First-principles data

Within HSE06+D3(BJ), TiSSe (P3̄m1) is found to have a theoretical energy gap of 0.00 eV. Within B3PW91, Cu₂CaGeSe₄ (I4̄2m) is found to have a theoretical energy gap of 2.06 eV.